DFT results

Q: What does harmonic transition-state theory on r2SCAN+rVV10//rev-vdW-DF2 give for the reaction NiCl2* → NiCl* + Cl* on Ni-terminated δ-Ni2Si(100) (axes b < a < c) precovered with 5.7 I per nm² (1.05 nm² cell) (remark: the same calculation in rev-vdW-DF2 missed its lab check on clean surfaces' barriers; the barrier may be too low, as DFT didn't follow the whole path)?
A: The common logarithm of the rate constant of the back reaction in s⁻¹ per site, at 300 °C and unit coverages is 1.3 and the log10 γ (reaction probability per gas-phase collision with the surface, no blocking by the layer, 300 °C) is 0.0.